Computed values

When the aqueous cleavage of the Si-O bond of Si(OH)2F-OSiH3 (a cluster model of SiO2) by HF (2 further explicit waters, etchant at 1 mol/L, associative path) is calculated with ωB97M-V/SMD//B3LYP-D4 (remark: this method missed its lab check), the electronic energy ΔE of the product complex referenced to the free reactants is -45.0 kJ/mol. When the oxidation of the Si-Si bond in the SiH₃-SiH₃ cluster (a model for silicon) by the HO₂⁻ anion in aqueous medium (no additional explicit water molecules, 1 M etchant, stepwise oxidation) is calculated with ωB97M-V/SMD//B3LYP-D4 (remark: this method missed its lab check; with so few waters the separated reactants lie too high, so the etchant seems too reactive), the electronic energy ΔE of the product complex referenced to the free reactants is -563.8 kJ/mol.